Computed values

Within r2SCAN meta-GGA, TaMo6 (C2/m) is found to have a Fermi-level DOS projected onto Ta 5d orbitals (per eV per Ta atom) of 0.35 and a Fermi-level DOS projected onto Mo 4d orbitals (per eV per Mo atom) of 0.41.